Simulation summary

| Compound | Symmetry | Functional | Result |
|---|---|---|---|
| rubidium tribromide | I4/mcm | r2SCAN | calculated band gap 2.32 eV |
| IrAsS | Pca21 | r2SCAN | bulk modulus 182 GPa |
| MgV2Se4 | I41/amd | r2SCAN | formation energy -1.07 eV/atom |
| Li4Mo3O8 | R3m | PBE | volume 9.6 Å³/atom |